Computed values

## strontium scandium tantalum oxide (Sr2ScTaO6) (P4/mmm), +1.8% shear strain between [110] and [001]
DFT (LDA) results
remark: doubtful
reciprocal of the direction-averaged inverse hole effective mass: 1.380 mₑ

## magnesium tin zinc oxide (MgSnZn2O4) (P-42m), at 4 GPa
WC results
remark: doubtful
CBM effective mass: 0.40 mₑ

## Cu2Sc2S3Se (C2), at 1 GPa
DFT (PBEsol) results
atomic volume: 21 Å3/atom

## LaNi2P2 (I4/mmm)
DFT (PBE) results
heat of formation: -1.0 eV/atom